Relaxed structures from a DFT study of randomly placed Ti atoms on Al sites in RhAl (Pm-3m); 2.8 per 100 lattice sites, or 6% of the Al sites

They can include metastable forms, forms that only their symmetry keeps from distorting, and reference structures, such as a clean host or a free molecule. Many lattices were held, and may come from another functional. Learned potentials proposed many of the starting structures, and made any amorphous part.

A periodic cell (100 Al, 106 Rh and 6 Ti atoms), relaxed in PBEsol with the lattice free:
212
Lattice="-0.0004 -11.9258 5.9556 2.9835 -5.9662 -11.9182 14.8879 2.9798 2.9736" pbc="T T T"
Al 4.467 -7.456 -10.442
Rh 2.97 -8.957 -8.954
Rh 2.973 -5.961 -8.951
Rh 5.963 -5.958 -8.954
Rh 8.935 -5.971 -8.951
Rh 11.929 -5.974 -8.954
Rh 5.961 -8.959 -8.949
Al 4.46 -13.429 -7.463
Al 4.461 -10.452 -7.459
Al 7.452 -10.445 -7.461
Ti 4.463 -7.459 -7.47
Al 7.452 -7.459 -7.456
Al 10.435 -7.461 -7.461
Al 13.409 -7.463 -7.455
Al 4.461 -4.461 -7.458
Al 7.447 -4.466 -7.455
Ti 10.439 -4.467 -7.46
Al 13.416 -4.478 -7.456
Al 16.377 -4.476 -7.459
Rh 2.98 -14.909 -5.964
Rh 5.954 -14.912 -5.968
Rh 2.976 -11.934 -5.963
Rh 5.951 -11.943 -5.972
Rh 8.948 -11.943 -5.973
Rh 11.922 -11.93 -5.968
Rh 2.974 -8.956 -5.962
Rh 5.963 -8.963 -5.955
Rh 8.939 -8.952 -5.96
Rh 11.922 -8.951 -5.968
Rh 14.894 -8.953 -5.967
Rh 2.977 -5.961 -5.96
Rh 8.942 -5.958 -5.963
Rh 11.924 -5.973 -5.961
Rh 14.894 -5.974 -5.968
Rh 5.955 -5.947 -5.964
Rh 2.977 -2.975 -5.962
Rh 5.957 -2.974 -5.958
Rh 8.937 -2.973 -5.956
Rh 11.929 -2.977 -5.956
Rh 14.891 -2.984 -5.967
Al 4.467 -16.397 -4.478
Al 7.451 -16.394 -4.482
Al 4.462 -13.422 -4.475
Al 7.435 -13.424 -4.476
Al 10.434 -13.418 -4.477
Al 13.422 -13.405 -4.479
Ti 7.456 -10.483 -4.467
Al 4.459 -10.443 -4.469
Al 10.439 -10.439 -4.475
Al 13.406 -10.437 -4.478
Al 16.38 -10.441 -4.479
Al 4.461 -7.457 -4.466
Al 10.436 -7.458 -4.472
Al 13.41 -7.466 -4.471
Al 16.377 -7.464 -4.478
Ti 7.447 -7.426 -4.458
Ti 1.478 -4.466 -4.46
Al 4.468 -4.466 -4.466
Al 7.451 -4.453 -4.462
Al 10.431 -4.472 -4.466
Al 13.403 -4.485 -4.479
Al 16.371 -4.479 -4.479
Al 10.434 -1.497 -4.473
Al 13.41 -1.487 -4.468
Al 16.375 -1.491 -4.481
Rh 2.976 -14.905 -2.989
Rh 5.956 -14.91 -2.986
Rh 8.937 -14.899 -2.992
Rh 11.929 -14.902 -2.996
Rh 14.895 -14.907 -2.99
Rh 17.866 -14.906 -2.99
Rh 2.976 -11.931 -2.98
Rh 5.949 -11.939 -2.971
Rh 8.946 -11.939 -2.975
Rh 11.921 -11.928 -2.986
Rh 14.894 -11.925 -2.988
Rh 2.977 -8.951 -2.973
Rh 5.959 -8.951 -2.978
Rh 8.941 -8.95 -2.978
Rh 11.918 -8.947 -2.981
Rh 14.893 -8.95 -2.987
Rh 2.979 -5.966 -2.97
Rh 5.951 -5.952 -2.965
Rh 8.946 -5.954 -2.971
Rh 11.92 -5.967 -2.981
Rh 14.889 -5.97 -2.987
Rh 2.98 -2.972 -2.969
Rh 5.953 -2.976 -2.974
Rh 8.942 -2.977 -2.977
Rh 11.919 -2.984 -2.984
Rh 14.884 -2.991 -2.988
Al 4.462 -13.42 -1.492
Al 7.446 -13.419 -1.489
Al 10.439 -13.418 -1.488
Al 13.41 -13.415 -1.497
Al 16.372 -13.412 -1.507
Al 1.486 -10.438 -1.491
Al 4.459 -10.441 -1.484
Al 7.448 -10.439 -1.481
Al 10.435 -10.442 -1.487
Al 13.406 -10.437 -1.498
Al 16.378 -10.437 -1.499
Al 1.487 -7.46 -1.489
Al 4.464 -7.458 -1.479
Al 7.448 -7.455 -1.481
Al 10.434 -7.451 -1.488
Al 13.405 -7.458 -1.495
Al 16.373 -7.464 -1.492
Al 1.485 -4.473 -1.482
Al 4.461 -4.466 -1.481
Al 7.449 -4.468 -1.488
Al 10.435 -4.466 -1.486
Al 13.403 -4.479 -1.495
Al 16.377 -4.483 -1.493
Al 1.485 -1.486 -1.487
Al 4.468 -1.485 -1.483
Al 7.449 -1.497 -1.49
Al 10.431 -1.493 -1.491
Al 13.394 -1.492 -1.492
Rh 2.976 -11.925 -0.002
Rh 5.953 -11.93 0
Rh 8.94 -11.931 -0.002
Rh 11.92 -11.928 -0.004
Rh 14.889 -11.925 -0.009
Rh 2.974 -8.948 0.001
Rh 5.951 -8.946 -0.002
Rh 8.944 -8.945 -0.004
Rh 11.917 -8.947 -0.007
Rh 14.89 -8.949 -0.008
Rh 2.974 -5.967 0
Rh 5.957 -5.963 -0.001
Rh 8.939 -5.962 -0.002
Rh 11.916 -5.966 -0.006
Rh 14.888 -5.968 -0.006
Rh 2.977 -2.982 -0.001
Rh 5.957 -2.984 0
Rh 8.938 -2.985 0
Rh 11.917 -2.986 -0.003
Rh 14.88 -2.992 0.003
Rh 2.975 0.003 -0.002
Rh 5.95 -0.008 0.004
Rh 8.946 -0.009 0.003
Rh 11.916 0.001 -0.002
Rh 14.88 0.007 0.005
Al 1.486 -13.407 1.489
Al 4.459 -13.42 1.482
Al 7.442 -13.412 1.492
Al 1.485 -10.437 1.489
Al 4.462 -10.437 1.486
Al 7.447 -10.436 1.479
Al 10.428 -10.438 1.483
Al 13.397 -10.429 1.478
Al 16.375 -10.435 1.48
Al 1.485 -7.457 1.487
Al 4.459 -7.451 1.481
Al 7.447 -7.454 1.481
Al 10.433 -7.45 1.477
Al 13.403 -7.457 1.483
Al 1.484 -4.477 1.483
Al 4.471 -4.482 1.482
Al 7.448 -4.476 1.485
Al 10.426 -4.477 1.484
Al 13.396 -4.484 1.49
Al 4.455 -1.503 1.487
Al 7.447 -1.497 1.486
Al 10.438 -1.506 1.483
Al 13.4 -1.493 1.486
Al 10.43 1.491 1.483
Al 13.394 1.499 1.491
Rh 2.976 -11.925 2.977
Rh 5.95 -11.931 2.969
Rh 8.944 -11.932 2.968
Rh 11.914 -11.928 2.97
Rh 14.88 -11.918 2.967
Rh 2.974 -8.945 2.972
Rh 5.949 -8.941 2.966
Rh 8.944 -8.941 2.965
Rh 11.913 -8.945 2.97
Rh 14.887 -8.945 2.97
Rh 2.973 -5.968 2.971
Rh 5.956 -5.967 2.97
Rh 8.939 -5.965 2.969
Rh 11.912 -5.966 2.973
Rh 14.888 -5.968 2.973
Rh 5.958 -2.988 2.969
Rh 8.938 -2.986 2.971
Rh 11.911 -2.988 2.973
Rh 14.885 -2.989 2.972
Rh 11.912 -0.003 2.972
Rh 14.881 -0.002 2.972
Al 1.485 -10.435 4.463
Al 4.459 -10.434 4.463
Ti 7.447 -10.437 4.463
Al 10.432 -10.436 4.462
Al 13.398 -10.432 4.462
Al 4.462 -7.457 4.458
Al 7.455 -7.457 4.452
Al 10.428 -7.452 4.46
Al 13.4 -7.456 4.46
Al 7.453 -4.478 4.456
Al 10.424 -4.475 4.462
Al 13.399 -4.478 4.461
Al 13.391 -1.502 4.454
Rh 11.912 -5.962 5.949
Rh 14.884 -5.967 5.948
Rh 14.881 -2.987 5.945
Rh 5.953 -8.938 5.954
Rh 8.946 -8.936 5.957
Rh 11.912 -8.942 5.952
Rh 14.884 -8.945 5.952
Al 7.448 -10.435 7.439
Al 13.399 -7.451 7.438

A periodic cell (100 Al, 106 Rh and 6 Ti atoms), relaxed in PBEsol with the lattice free:
212
Lattice="-2.9872 11.9239 5.9566 2.9848 -5.9631 11.9141 14.8991 2.9711 0.0009" pbc="T T T"
Al 1.484 1.496 1.491
Al 4.469 1.482 1.497
Al 7.456 1.478 1.5
Al 10.439 1.473 1.497
Al 7.452 4.463 1.495
Al 10.434 4.463 1.48
Al 13.404 4.467 1.487
Rh 2.988 0.01 2.989
Rh 5.962 -0.002 2.987
Rh -0.005 2.985 2.978
Rh 2.979 2.98 2.981
Rh 5.96 2.973 2.981
Rh 8.942 2.973 2.98
Rh 11.912 2.98 2.976
Rh 14.897 2.99 2.983
Rh -0.011 5.954 2.969
Rh 2.98 5.956 2.969
Rh 5.951 5.954 2.972
Rh 8.947 5.952 2.974
Rh 11.916 5.954 2.978
Al 1.496 -1.491 4.476
Al 4.472 -1.493 4.473
Al 1.491 1.498 4.473
Al 4.475 1.495 4.477
Al 7.452 1.486 4.472
Al 10.423 1.483 4.472
Ti 13.404 1.48 4.476
Al 1.486 4.463 4.468
Al 4.469 4.465 4.468
Al 7.449 4.461 4.469
Al 10.427 4.466 4.47
Al 13.402 4.478 4.477
Ti 1.494 7.442 4.46
Al 4.468 7.449 4.469
Ti 7.445 7.446 4.47
Al 10.433 7.446 4.469
Al 13.402 7.442 4.47
Al -1.5 7.451 4.466
Al 7.445 10.433 4.467
Al 10.422 10.421 4.462
Rh 2.982 0.003 5.959
Rh 5.958 -0.002 5.956
Rh 8.938 -0.005 5.959
Rh 11.917 -0.014 5.967
Rh 14.907 -0.019 5.966
Rh -0.001 2.984 5.961
Rh 2.98 2.982 5.959
Rh 5.959 2.979 5.961
Rh 8.939 2.978 5.962
Rh 11.912 2.982 5.967
Rh 14.905 2.983 5.965
Rh 5.95 5.949 5.967
Rh -0.008 5.952 5.959
Rh 2.985 5.95 5.965
Rh 8.943 5.95 5.966
Rh 11.915 5.954 5.963
Rh -0.003 8.941 5.955
Rh 2.982 8.946 5.962
Rh 5.949 8.944 5.967
Rh 8.941 8.941 5.964
Rh 11.914 8.932 5.96
Rh -0.004 11.929 5.953
Rh 2.977 11.921 5.961
Rh 5.956 11.918 5.961
Rh 8.934 11.912 5.957
Rh 11.908 11.908 5.953
Al 1.494 -1.489 7.447
Al 4.466 -1.492 7.443
Al 7.448 -1.495 7.438
Al 10.426 -1.505 7.444
Al 4.461 1.496 7.441
Al 7.445 1.492 7.442
Al 10.432 1.49 7.444
Al 13.421 1.49 7.448
Al 1.486 4.469 7.45
Al -1.489 7.44 7.443
Ti -1.499 10.44 7.449
Al 7.439 10.421 7.446
Al 10.418 13.405 7.444
Al 1.494 1.497 7.452
Al 4.468 4.458 7.461
Al 7.448 4.467 7.451
Al 10.428 4.467 7.462
Al 13.41 4.467 7.451
Al 1.488 7.448 7.453
Al 4.466 7.449 7.453
Al 7.445 7.445 7.456
Al 10.427 7.445 7.452
Al 13.401 7.437 7.454
Al 1.49 10.432 7.451
Al 4.464 10.44 7.462
Al 10.428 10.423 7.452
Rh 2.979 -2.985 8.932
Rh 5.947 -2.993 8.925
Rh 8.942 -2.99 8.933
Rh 2.976 0.001 8.933
Rh 5.946 0.005 8.926
Rh 8.942 -0.005 8.937
Rh 11.933 -0.002 8.928
Rh 14.907 -0.009 8.934
Rh -0.001 2.98 8.937
Rh 2.977 2.98 8.937
Rh 5.957 2.978 8.937
Rh 8.938 2.977 8.936
Rh 11.921 2.976 8.937
Rh 14.903 2.975 8.938
Rh -0.003 5.956 8.939
Rh 2.978 5.957 8.938
Rh 5.955 5.957 8.939
Rh 8.938 5.955 8.94
Rh 11.918 5.953 8.939
Rh 0 8.936 8.943
Rh 2.978 8.94 8.941
Rh 5.953 8.939 8.939
Rh 8.934 8.933 8.937
Rh 11.915 8.928 8.939
Rh 5.955 11.915 8.94
Rh 8.927 11.905 8.936
Rh 11.911 11.895 8.941
Al 4.467 -4.476 10.42
Al 1.491 -1.49 10.421
Al 4.454 -1.492 10.423
Ti 7.413 -1.494 10.42
Ti 10.474 -1.498 10.423
Al 13.43 -1.5 10.422
Al 16.386 -1.495 10.417
Al 1.49 1.49 10.425
Al 4.463 1.491 10.425
Al 7.447 1.494 10.425
Al 10.434 1.492 10.425
Al 13.416 1.486 10.423
Al 1.487 4.469 10.423
Al 4.467 4.468 10.425
Al 7.448 4.467 10.423
Al 10.431 4.464 10.426
Al 13.411 4.462 10.423
Al 1.49 7.444 10.429
Al 4.465 7.449 10.424
Al 7.446 7.446 10.424
Al 10.428 7.443 10.424
Al 13.408 7.44 10.425
Al 4.463 10.429 10.43
Al 7.442 10.422 10.429
Al 10.42 10.41 10.433
Al 13.409 10.416 10.427
Rh 2.975 -2.983 11.911
Rh 5.951 -2.994 11.915
Rh 8.946 -2.99 11.912
Rh 11.937 -3 11.922
Rh 14.905 -2.992 11.912
Rh 17.875 -2.983 11.906
Rh 2.974 -0.001 11.913
Rh 5.949 0.003 11.92
Rh 8.941 -0.006 11.912
Rh 11.938 -0.002 11.919
Rh 14.905 -0.006 11.914
Rh 2.976 2.983 11.911
Rh 5.958 2.981 11.913
Rh 8.94 2.98 11.913
Rh 11.926 2.976 11.913
Rh 14.902 2.973 11.912
Rh -0.004 5.958 11.912
Rh 2.975 5.957 11.911
Rh 5.954 5.957 11.91
Rh 8.939 5.955 11.91
Rh 11.921 5.952 11.91
Rh 14.899 5.951 11.911
Rh -0.003 8.939 11.916
Rh 2.972 8.938 11.913
Rh 5.953 8.932 11.912
Rh 8.936 8.93 11.916
Rh 11.919 8.929 11.915
Al 4.465 -1.495 13.401
Al 7.452 -1.509 13.397
Al 1.487 1.491 13.399
Al 4.459 1.497 13.4
Al 7.446 1.494 13.403
Al 10.437 1.492 13.402
Al 13.421 1.492 13.408
Al 16.384 1.476 13.397
Al 1.481 4.474 13.395
Al 4.465 4.471 13.399
Al 7.45 4.48 13.388
Al 10.433 4.467 13.398
Al 13.417 4.469 13.395
Al 1.477 7.442 13.394
Al 4.46 7.441 13.393
Al 7.451 7.438 13.394
Al 10.438 7.434 13.393
Al 13.409 7.44 13.401
Al 10.431 10.42 13.403
Al 13.411 10.416 13.407
Rh 2.974 2.984 14.885
Rh 5.967 2.987 14.883
Rh 8.934 2.985 14.884
Rh 11.928 2.983 14.887
Rh 14.902 2.973 14.89
Rh -0.006 5.96 14.889
Rh 2.974 5.96 14.887
Rh 5.959 5.955 14.885
Rh 8.941 5.954 14.889
Rh 11.922 5.954 14.89
Rh 14.896 5.953 14.889
Rh 8.952 8.924 14.883
Rh 11.921 8.928 14.888
Al 1.485 4.472 16.376
Al 4.47 4.474 16.38
Al 7.45 4.472 16.383
Al 4.471 7.444 16.374
Al 7.451 7.436 16.38
Al 10.434 7.438 16.381
Al 13.406 7.441 16.38

A periodic cell (100 Al, 106 Rh and 6 Ti atoms), relaxed in PBEsol with the lattice free:
212
Lattice="0.0016 -5.9561 11.926 -8.9347 8.934 5.9617 -11.9162 -8.9353 -2.9836" pbc="T T T"
Al -10.434 -7.453 -1.487
Al -13.408 -7.447 -1.491
Rh -11.918 -8.934 -0.002
Rh -14.897 -5.956 -0.002
Rh -11.922 -5.959 0.003
Rh -8.943 -5.965 0.009
Rh -8.943 -2.97 0.01
Rh -5.945 -2.972 0.011
Rh -0.005 -0.006 0.004
Al -13.41 -7.444 1.486
Al -10.428 -7.448 1.488
Al -16.387 -4.466 1.487
Al -13.409 -4.467 1.488
Al -10.429 -4.466 1.492
Al -7.445 -4.467 1.498
Al -4.462 -4.467 1.492
Al -13.405 -1.491 1.49
Al -10.43 -1.481 1.498
Al -7.445 -1.484 1.493
Al -4.459 -1.482 1.497
Al -1.487 -1.49 1.493
Al -4.467 1.491 1.493
Rh -11.912 -8.931 2.969
Rh -8.937 -8.937 2.975
Rh -14.901 -5.953 2.973
Rh -11.917 -5.954 2.973
Rh -8.939 -5.958 2.977
Rh -5.953 -5.959 2.977
Rh -17.877 -2.981 2.98
Rh -14.895 -2.979 2.979
Rh -11.919 -2.978 2.977
Rh -8.935 -2.975 2.978
Rh -5.953 -2.975 2.978
Rh -2.978 -2.98 2.978
Rh -17.882 -0.011 2.986
Rh -14.887 -0.009 2.986
Rh -11.914 0.001 2.981
Rh -8.933 0.004 2.981
Rh -5.956 0.001 2.981
Rh -2.98 0.003 2.98
Rh -8.935 2.981 2.98
Rh -5.958 2.98 2.98
Ti -13.411 -10.432 4.463
Al -10.428 -10.432 4.45
Al -13.41 -7.441 4.463
Al -10.424 -7.442 4.462
Al -7.445 -7.447 4.462
Al -16.391 -4.462 4.462
Al -13.414 -4.471 4.46
Al -10.426 -4.456 4.454
Al -7.44 -4.469 4.459
Al -4.466 -4.468 4.456
Al -19.368 -1.498 4.475
Al -16.384 -1.493 4.472
Al -13.401 -1.495 4.474
Al -10.423 -1.487 4.463
Al -7.443 -1.488 4.467
Al -4.47 -1.488 4.467
Al -1.491 -1.49 4.462
Al -16.383 1.481 4.476
Al -13.402 1.49 4.469
Al -10.421 1.493 4.468
Al -7.442 1.497 4.464
Al -4.475 1.497 4.464
Al -13.382 4.468 4.483
Al -10.421 4.468 4.471
Al -7.447 4.469 4.47
Rh -11.911 -5.948 5.949
Rh -8.937 -5.947 5.948
Rh -11.914 -11.922 5.962
Rh -14.915 -8.936 5.958
Rh -11.901 -8.937 5.956
Rh -8.944 -8.939 5.952
Rh -14.906 -5.95 5.953
Rh -5.948 -5.948 5.953
Rh -17.873 -2.981 5.958
Rh -14.898 -2.98 5.956
Rh -11.919 -2.983 5.951
Rh -8.928 -2.982 5.95
Rh -5.955 -2.981 5.953
Rh -2.986 -2.986 5.952
Rh -17.874 -0.007 5.964
Rh -14.89 -0.004 5.963
Rh -11.916 0.005 5.956
Rh -8.927 0.007 5.954
Rh -5.958 0.005 5.955
Rh -2.99 0.005 5.953
Rh -14.881 2.97 5.97
Rh -11.908 2.977 5.964
Rh -8.932 2.98 5.96
Rh -5.96 2.98 5.96
Rh -11.907 5.959 5.966
Rh -8.935 5.955 5.961
Ti -7.445 -7.443 7.447
Al -4.452 -7.44 7.448
Al -16.386 -4.467 7.449
Al -19.361 -1.493 7.445
Al -16.382 -1.492 7.449
Al -4.481 -1.495 7.445
Al -4.475 1.493 7.448
Al -13.409 -10.43 7.456
Al -10.432 -10.429 7.452
Al -16.396 -7.44 7.456
Ti -13.407 -7.441 7.456
Al -10.425 -7.432 7.451
Al -13.407 -4.462 7.45
Al -10.422 -4.468 7.451
Al -7.441 -4.46 7.452
Al -4.466 -4.468 7.452
Al -1.49 -4.477 7.452
Al -13.408 -1.492 7.451
Ti -10.421 -1.487 7.451
Al -7.437 -1.489 7.451
Al -16.38 1.482 7.453
Al -13.396 1.483 7.457
Al -10.418 1.495 7.451
Al -7.443 1.492 7.451
Al -10.42 4.466 7.452
Al -7.447 4.467 7.451
Rh -11.918 -11.919 8.948
Rh -8.955 -11.916 8.947
Rh -14.905 -8.942 8.948
Rh -11.91 -8.94 8.949
Rh -8.954 -8.936 8.95
Rh -5.934 -8.935 8.946
Rh -17.876 -5.958 8.943
Rh -5.945 -5.951 8.949
Rh -2.976 -5.955 8.948
Rh -17.873 -2.981 8.935
Rh -14.894 -2.979 8.942
Rh -5.954 -2.982 8.949
Rh -2.987 -2.986 8.948
Rh -14.891 -0.003 8.94
Rh -11.915 0.005 8.948
Rh -8.925 0.005 8.948
Rh -5.959 0.002 8.944
Rh -11.91 2.976 8.941
Rh -8.931 2.976 8.943
Rh -5.957 2.98 8.939
Rh -8.933 5.952 8.941
Rh -14.9 -5.952 8.951
Rh -11.909 -5.947 8.953
Rh -8.939 -5.948 8.953
Rh -11.915 -2.983 8.95
Rh -8.926 -2.982 8.952
Al -13.407 -10.427 10.437
Ti -7.442 -10.422 10.445
Al -16.387 -7.451 10.433
Al -13.4 -7.453 10.436
Al -10.427 -7.441 10.443
Al -7.442 -7.44 10.442
Al -4.457 -7.442 10.44
Al -19.364 -4.474 10.429
Al -16.39 -4.463 10.431
Al -13.407 -4.47 10.44
Al -7.437 -4.47 10.446
Al -4.465 -4.468 10.449
Al -1.489 -4.471 10.439
Al -16.382 -1.491 10.427
Al -13.392 -1.49 10.424
Al -10.419 -1.488 10.441
Al -7.442 -1.489 10.437
Al -4.473 -1.492 10.438
Al -13.403 1.493 10.435
Al -10.42 1.49 10.435
Al -7.439 1.494 10.438
Al -10.422 4.462 10.427
Al -7.44 4.459 10.425
Al -10.437 -10.43 10.454
Al -10.42 -4.457 10.45
Rh -14.895 -8.939 11.924
Rh -11.916 -8.934 11.932
Rh -17.881 -5.968 11.917
Rh -14.89 -5.964 11.918
Rh -11.912 -5.956 11.926
Rh -8.935 -5.954 11.932
Rh -5.95 -5.954 11.932
Rh -2.974 -5.956 11.929
Rh -17.881 -2.977 11.918
Rh -14.883 -2.974 11.918
Rh -11.909 -2.978 11.926
Rh -8.93 -2.977 11.93
Rh -5.956 -2.977 11.929
Rh -2.981 -2.981 11.931
Rh -14.882 -0.006 11.915
Rh -11.908 0 11.922
Rh -8.932 0.001 11.925
Rh -5.959 -0.003 11.927
Rh -11.911 2.979 11.918
Rh -8.933 2.976 11.921
Rh -8.931 5.943 11.912
Al -16.386 -7.456 13.415
Al -19.37 -4.483 13.415
Ti -16.381 -4.473 13.411
Al -13.391 -4.473 13.412
Al -10.421 -4.465 13.419
Al -7.444 -4.465 13.418
Al -16.381 -1.49 13.413
Al -13.39 -1.487 13.412
Al -10.42 -1.487 13.416
Al -7.446 -1.488 13.418
Al -4.473 -1.494 13.423
Al -10.422 1.489 13.414
Al -7.452 1.482 13.41
Rh -14.871 -2.979 14.907
Rh -11.906 -2.977 14.907
Rh -11.905 0.001 14.908
Rh -8.935 -0.001 14.907
Rh -5.961 -0.001 14.906
Rh -8.935 2.972 14.905
Al -10.421 1.488 16.398
Al -7.449 1.484 16.398
